DFT results

orthorhombic WVO4 [No. 65], (001) plane strained biaxially by +2%
functional: LDA
maximum distance from V to its first-shell neighbors: 1.937 angstrom
relative change in the (001) interplanar spacing: -1.496 %

monoclinic HfTi2VO8 [No. 3], uniaxial [010] strain of -2%
functional: LDA
maximum distance from V to its first-shell neighbors: 1.930 angstrom
mean strain normal to the load axis: 0.883 %

orthorhombic NbTaV2Si4 [No. 47]
functional: PBEsol
maximum distance from V to its first-shell neighbors: 2.961 angstrom

orthorhombic TiVGe4 [No. 22], (001) plane strained biaxially by -2.4%
functional: PBEsol
maximum distance from V to its first-shell neighbors: 2.757 angstrom
relative change in the (001) interplanar spacing: 1.218 %

VRuO4 [Cmmm], -1.2% uniaxial strain along [001]
functional: PBE
maximum distance from V to its first-shell neighbors: 1.910 angstrom
mean strain normal to the load axis: 0.359 %

orthorhombic Ti3VSi2Ge2 [No. 47], (001) plane strained biaxially by -1.6%
functional: r2SCAN
maximum distance from V to its first-shell neighbors: 2.879 angstrom

monoclinic Ta2VNb3C6 [No. 12], (100) plane strained biaxially by +1.5%
functional: r2SCAN
maximum distance from V to its first-shell neighbors: 2.216 angstrom
relative change in the (100) interplanar spacing: -0.573 %

ZrVW [Imma], -1.5% biaxial strain in the (001) plane
functional: PBE
maximum distance from V to its first-shell neighbors: 2.657 angstrom
relative change in the (001) interplanar spacing: 1.913 %

orthorhombic VPtNi [No. 44], uniaxial [100] strain of -2%
functional: PBEsol
maximum distance from V to its first-shell neighbors: 2.698 angstrom
mean strain normal to the load axis: 0.576 %

CrB-type vanadium monoboride [No. 63], (001) plane strained biaxially by -0.75%
functional: PBE
maximum distance from V to its first-shell neighbors: 2.313 angstrom
relative change in the (001) interplanar spacing: 0.281 %

orthorhombic NaV2O5 [No. 59], P = 3 GPa
functional: PBEsol
maximum distance from V to its first-shell neighbors: 1.964 angstrom
(V − V0)/V0: -7.719 %

monoclinic NbVWS8 [No. 8], P = 2 GPa
functional: r2SCAN+D3(BJ)
maximum distance from V to its first-shell neighbors: 2.391 angstrom
(V − V0)/V0: -7.088 %